Calculated properties

r2SCAN run on BaZn11 (space group I41/amd) finished: partial DOS of Ba 5d states at E_F per eV and Ba atom = 0.49, partial DOS of Zn 3d states at E_F per eV and Zn atom = 0.004